With r²SCAN+rVV10, we obtain for C3H5N3O4S in #2 a mean Bader basin volume (C) of 6.7 Å³, a mean Bader basin volume (H) of 4.2 Å³, a mean Bader basin volume (O) of 16.4 Å³, a mean Bader basin volume (N) of 14.4 Å³ and a mean Bader basin volume (S) of 5.7 Å³. Calculations on MgPtAg in #12 with r2SCAN yield a mean Bader basin volume (Mg) of 5.4 Å³, a mean Bader basin volume (Pt) of 25.4 Å³ and a mean Bader basin volume (Ag) of 18.1 Å³. Calculations on Sc2Rh5Ir in #55 with r2SCAN yield a mean Bader basin volume (Sc) of 9.1 Å³, a mean Bader basin volume (Rh) of 16.4 Å³ and a mean Bader basin volume (Ir) of 18.3 Å³. With r²SCAN+U+rVV10, we obtain for manganous iodide (MnI2) in #164 a mean Bader basin volume (Mn) of 13.6 Å³ and a mean Bader basin volume (I) of 44.0 Å³. With r2SCAN, we obtain for Na3CuH4 in #31 a mean Bader basin volume (Na) of 10.5 Å³, a mean Bader basin volume (Cu) of 21.1 Å³ and a mean Bader basin volume (H) of 13.8 Å³. Calculations on Ca8Pd2Zn in #8 with r2SCAN yield a mean Bader basin volume (Ca) of 21.0 Å³, a mean Bader basin volume (Pd) of 59.2 Å³ and a mean Bader basin volume (Zn) of 60.9 Å³. With r2SCAN, we obtain for BaIn3 in #63 a mean Bader basin volume (Ba) of 29.1 Å³ and a mean Bader basin volume (In) of 31.6 Å³. With r2SCAN, we obtain for YbRh6P4 in #174 a mean Bader basin volume (Yb) of 13.7 Å³, a mean Bader basin volume (Rh) of 14.8 Å³ and a mean Bader basin volume (P) of 13.5 Å³.